compound	symmetry	case	functional	result
(110) Y4AgAl3 surface	P4/mmm	12.6 Å film	EV93	E_vac − EF 3.1 eV
(010) TaW2Mo4 surface	Cm	4.7 Å film	HSE12s	electronic density of states near the Fermi level (within about 0.2 eV) 0.756 states/eV per atom